LiPaTiO5 (C2/c) was studied in r2SCAN shifted to the HSE06 gap, where its refractive index at 589 nm (along a) equals 1.91, its refractive index at 589 nm (perpendicular to the ab plane) equals 2.00 and its refractive index at 589 nm (along b) equals 2.00.